Crystal	System	Method	Remark	net Bader charge of the molybdenum atom in the ground state [e]	Bader atomic charge q(Mo) in the core-hole final state, hole charge counted [e]
Mo(110) with half a monolayer of O adsorbed at three-fold hollows in a (2×1) pattern	surface Mo atom (bonded to 2 O and 10 Mo, and to Cl of the adsorbate; 1.1 Å below the adsorbate-free surface's top heavy atom) beside reacted MoOCl4 (split into Cl3MoO (on Mo and O) and Cl (on Mo)), coverage 0.89 per nm²	r2SCAN on r2SCAN+rVV10 geometries	other products may be lower	0.75	0.29